DFT results

Al on Ga's site next to Cd on Ga's site in wurtzite GaN (space group P63mc) (charge -1, atom: N with 1 Al at 1.84 Å, 2 Ga at 1.90 to 1.91 Å and 1 Cd at 2.19 Å, 1.8 Å from the defect) was studied in HSE06 ΔSCF on r²SCAN geometries (remark: such values missed their lab check), where its change in nitrogen 1s binding energy from its perfect-crystal value equals -1.15 eV.
An N atom (bonded to 2 C and Zr, and to Zr of the surface; one of 3 alike) of intact adsorbed ZrCp(NMe2)3 on clean monoclinic ZrO2(-111) surface (surface coverage 0.75 nm⁻²) was studied in HSE06 ΔSCF on r²SCAN+rVV10 geometries (remark: not checked against measurements), where its N 1s core-level binding-energy shift relative to N bonded to 2 C and Zr in gaseous ZrCp(NMe2)3, averaged over 3 such atoms equals 0.56 eV.
Within PBEsol ΔSCF on r²SCAN+rVV10 geometries, an N atom (in a molecule with no bond to the surface; bonded to 2 C and Hf; one of 3 alike) of intact adsorbed HfCp(NMe2)3 on α-cristobalite SiO2(101) slab terminated by 2.4 Me3SiO and 2.4 OH groups per nm² of surface (surface coverage 0.61 nm⁻²) (remark: not checked against measurements; one of several forms of this termination) is found to have a core-level N 1s binding-energy shift relative to N bonded to 2 C and Hf in gaseous HfCp(NMe2)3, a mean over 3 such atoms of -0.80 eV.
An N atom (in C9H17HfN2; bonded to 2 C and Hf, and to Hf of the surface; one of 2 alike) of the adsorbed product of the step HfCp(NMe2)3 → Hf(C5H5)(NMe2)2* + NMe2* on bare monoclinic HfO2(-111) (coverage 0.76 per nm²) was studied in PBEsol ΔSCF on r²SCAN+rVV10 geometries (remark: not checked against measurements; the product may have lower forms), where its core-level N 1s binding-energy shift relative to N bonded to 2 C and Hf in gaseous HfCp(NMe2)3, a mean over 3 such atoms equals 0.42 eV.
An N atom (bonded to 2 Si at 1.66 to 1.67 Å with an angle of 128°; 2.5 Å from the defect's centre; 0.3 Å into the amorphous Si3N4 from the interface) at interstitial H (charge -1; 0.8 Å into the Si from the interface) in a stack of Si3N4-on-silicon system with (001) substrate orientation was studied in r²SCAN ΔSCF on HSE06 geometries (remark: atoms' shifts narrowly missed their lab check; one small model of the interface), where its defect-induced shift in the N 1s binding energy of the same atom equals -2.14 eV.
An N atom (bonded to 4 Ga at 1.94 to 1.97 Å; 5.1 Å from the defect's centre; 1.0 Å into the Al0.25Ga0.75N from the interface at the Ga face (0001) of GaN) at an N vacancy (charge +1; 6.1 Å into the Al0.25Ga0.75N from the interface at the Ga face (0001) of GaN) in a stack of pseudomorphic Al0.25Ga0.75N/GaN(0001) was studied in HSE06 ΔSCF (remark: atoms' shifts narrowly missed their lab check; one small model of the interface; the alloy is an ordered stand-in; includes this model's interface dipole), where its N 1s CLS vs. the mean BE in the defect-free GaN interior equals 0.36 eV.